## As1 In1 Sr1 (space group No. 129)
r2SCAN+rVV10 results
magnetic moment per atom: 0.00 μB/atom

## ordered ZnTe0.5S0.5 (space group No. 8)
strained cells' levels (r2SCAN, without spin-orbit coupling) results
electron deformation potential: 5.9 eV

## Ca2 Ni3 Si5 (space group No. 72)
phonons alone in r2SCAN, at 300 K results
electronic mean free path ℓ at T = 300 K calculated with r²SCAN: 6.2 nm

## Se2 Zr1 (space group No. 164)
r2SCAN meta-GGA results
EPC constant λ at a p-type doping level of 0.1 holes/atom (r2SCAN): 0.23
logarithmic average phonon frequency ω_log at 0.1 holes per atom in r2SCAN: 12.5 meV
anisotropic Tc at a doping of 0.1 holes per atom (r2SCAN): 0.0 K
r2SCAN superconducting transition temperature at a doping of 0.1 holes per atom: 0.0 K

## Cd4ZnTe5 (space group R3m)
Boltzmann equation in the hybrid HSE06 results
relative coherence contribution to the lattice thermal conductivity at 300 K (BTE, HSE06): 2.27 %
max-to-min anisotropy ratio of the phonon thermal conductivity at 300 K from HSE06 BTE calculations: 1.05
smallest eigenvalue of κ_lat (HSE06, phonon BTE, T = 300 K): 4.40 W/m-K
average frequency-normalised phonon broadening at 300 K at the HSE06 level: 2.1 %
direction-averaged lattice thermal conductivity κ_lat at 300 K from the HSE06 phonon BTE: 4.55 W/m-K

## Ga5 Ge1 La3 O14 (space group No. 143)
r2SCAN meta-GGA results
formation enthalpy: -2.64 eV/atom

## Mo1 N4 Sr3 (space group No. 15)
r2SCAN meta-GGA results
remark: without LO-TO splitting
top zone-centre optical mode: 870 cm^-1

## O2 Rb2 (space group No. 71)
r2SCAN+rVV10 results
cell volume per atom: 21.6 Å³ per atom

## Zn2Si2SbAs3 (space group C2), (30-1) surface
r2SCAN meta-GGA results
E_surf: 0.73 J m-2

## Sr2ZrO4 (space group P42/ncm), temperature: 300
Boltzmann equation in the hybrid HSE06 results
direction-averaged lattice thermal conductivity κ_lat at 300 K from the HSE06 phonon BTE: 1.84 W/m-K
smallest eigenvalue of κ_lat (HSE06, phonon BTE, T = 300 K): 1.15 W/m-K
max-to-min anisotropy ratio of the phonon thermal conductivity at 300 K from HSE06 BTE calculations: 1.90
average fractional linewidth Γ/ω at T = 300 K from the HSE06 phonon BTE: 6.34 %
relative coherence contribution to the lattice thermal conductivity at 300 K (BTE, HSE06): 35.52 %

## Al2 Ga1 Te3 (space group No. 12)
HSE06 hybrid DFT results
theoretical band-gap energy: 2.05 eV

## Mg2HgTe3 (space group Cmc21)
r2SCAN meta-GGA results
mass per unit volume: 5.09 g cm⁻³
energy above the convex hull of competing phases: 13 meV/atom
cohesive energy: 2.54 eV/atom

## ordered CdSe0.2S0.8 (space group No. 186), non-spin-polarized
r2SCAN+rVV10 results
cell volume per atom: 25.7 Å³ per atom

## ThCr2Si2-type ScCo2Si2
r2SCAN meta-GGA results
formation enthalpy: -0.72 eV/atom

## Ba5 O6 Y1 (space group No. 12)
r2SCAN meta-GGA results
λ × mean-squared phonon energy: 194 meV²
logarithmic average phonon frequency ω_log in r2SCAN, including any spin-orbit correction: 18.0 meV

## Au2 Ga2 Li1 (space group No. 164)
r2SCAN+rVV10 results
cell volume per atom: 17.2 Å³ per atom

## β-ThSiO4
DD-RSH-CAM with spin-orbit coupling results
theoretical band-gap energy: 8.68 eV

## H1 Mn3 O6 (space group No. 62), (201) slab
r2SCAN meta-GGA results
E_surf: 0.73 J m-2

## Mo3 Si4 (space group No. 139)
isotropic Eliashberg theory in r2SCAN results
superconducting critical temperature Tc from the isotropic Eliashberg equations: 0.0 K

## Ag1 Cu6 Ga6 (space group No. 71)
r2SCAN meta-GGA results
magnetic moment per atom: 0.00 μB/atom

## TlP (space group F-43m), temperature: 300, mass of: P, mass: 74.9
Boltzmann equation in r2SCAN, with P's mass set to 74.9 results
remark: without scattering by electrons; metallic, and in good metals electrons carry most of the heat; the lattice part leaves out scattering by electrons, so may be too high
r2SCAN Boltzmann-transport lattice thermal conductivity κ_lat at 300 K, averaged over x, y and z, with the mass of one element artificially changed: 17.70 W/m-K
lattice thermal conductivity along the most conductive direction at 300 K (BTE, r2SCAN, atomic mass of one element changed): 17.70 W/m-K
r2SCAN BTE phonon thermal conductivity κph in the direction of poorest heat conduction at 300 K, with one element assigned a different mass: 17.70 W/m-K
κ_lat anisotropy ratio (max/min) at 300 K from the r2SCAN phonon BTE with mass substitution on a single element: 1.00
κ_lat (avg., isotopically pure, 300 K, r2SCAN-BTE, mass of one element modified): 17.90 W/m-K
κL along a at 300 K (BTE, r2SCAN, one element's mass modified): 17.70 W/m-K

## Mg3 Se2 Te1 (space group No. 36), temperature: 300
Boltzmann equation in r2SCAN+rVV10 results
mean κ_lat at T = 300 K obtained by solving the phonon Boltzmann equation with r2SCAN force constants: 8.89 W/m-K
smallest eigenvalue of the κL tensor at 300 K (r2SCAN-BTE): 7.88 W/m-K
highest-to-lowest directional ratio of lattice thermal conductivity κl at 300 K obtained by solving the BTE with r2SCAN force constants: 1.31
mean relative phonon linewidth at 300 K (BTE, r2SCAN): 0.82 %
r2SCAN BTE coherent share of κ_lat at 300 K: 1.13 %

## B2 Fe1 V2 (space group No. 127), gap: HSE06
r2SCAN, with independent particles results
film thickness required to reach an optical density of 3 at 193 nm: 49 nm
193 nm refractive index (RI) of the film: 1.63
Im(ñ) of the film at 193 nm: 2.20

## P1 Sb1 Sn1 Zn1 (space group No. 9)
strained cells' levels (r2SCAN, without spin-orbit coupling) results
deformation potential constant for holes: 2.0 eV